Calculated properties

α-cristobalite SiO2(101) slab bearing 4.9 single silanols (≡Si-OH) per square nanometer of surface, band of the Si-O stretch of OH bonded to Si (3 modes per cell) at the reacting site after the step O-HfCl3* + MeNH2 → O-HfCl2(NHMe)* + HCl (earlier: HfCl4 binds at O-H and loses Cl as HCl), simulation cell of 1.6 nm²
functional: rev-vdW-DF2
remark: the product may have lower forms
average interatomic distance in the bonds that stretch: 1.631 Å